HSE predicts that B on Al's site next to Ga on Al's site in wurtzite AlN (space group P63mc) (charge +1, spin 1/2, about C1 symmetry, nucleus: Al with 4 N at 1.87 to 1.90 Å, 1.9 Å from the atom with the most spin) (remark: the isotropic part lacks core polarization) has an aluminum-27 A-tensor principal value closest to zero of -21.7 MHz, a ²⁷Al principal hyperfine constant A_ii (middle in magnitude) of -25.5 MHz and a largest-magnitude principal component of A(²⁷Al) of -26.2 MHz.

HSE predicts that Ge on Al's site next to Y on Al's site in α-Al2O3 (space group R-3c) (charge 0, spin 1/2, about C3 symmetry, nucleus: Al with 6 O at 1.83 to 2.00 Å, 3.6 Å from the atom with the most spin, mean of 3 alike) (remark: this charge is never the stable one; the isotropic part lacks core polarization) has an aluminum-27 A-tensor principal value closest to zero of 6.84 MHz, a ²⁷Al principal hyperfine constant A_ii (middle in magnitude) of 7.23 MHz and a largest-magnitude principal component of A(²⁷Al) of 9.20 MHz.